monoclinic WInO4 (P21/c, no. 14), -2.4% [100] uniaxial strain / SevenNet-0 (machine-learned potential) (remark: without LO-TO splitting) / highest-frequency Γ mode without LO–TO splitting: 722 cm⁻¹
tetragonal SrAgCuGe2 (I-4m2, no. 119) / GGA-PBEsol (remark: without LO-TO splitting) / highest-frequency Γ mode without LO–TO splitting: 214 cm⁻¹